Ga1 Pd1 (P2_13, #198)
functional: TM
DOS near E_F (about ±0.2 eV): 0.273 states/eV per atom

Ag2 Cu1 Mo2 (I4mm, #107)
functional: MACE-MPA-0 (machine-learned potential)
wavenumber of the lowest-lying optical phonon at the Brillouin zone centre (negative if imaginary): 71.42 1/cm

CuAu-ordered CuGaS2 (P-4m2)
functional: r2SCAN
formation enthalpy: -0.72 eV atom⁻¹

Mg2RhAl2In (C2/m)
functional: PBEsol
remark: doubtful: the cell and its end members may not have kept one structure
mixing enthalpy with respect to R-3m Mg2RhAl3 and R-3m Mg2RhIn3: 19.47 meV per atom

As5 Ga6 In1 Sb2 (Imm2, #44)
functional: HSE06
calculated minimum direct band gap: 0.529 eV

Fe1 K1 O6 Y2 (R-3, #148)
functional: TPSSh
calculated electronic band gap: 1.94 eV

Bi1 F5 Sn1 (C2/c, #15)
functional: HSE06
calculated minimum direct band gap: 4.017 eV

Ni3PdZn4As4 (P-43m)
functional: LDA
DOS near E_F (about ±0.4 eV): 0.338 states/eV per atom
mixing enthalpy with respect to F-43m NiZnAs and F-43m PdZnAs: 1.320 meV per atom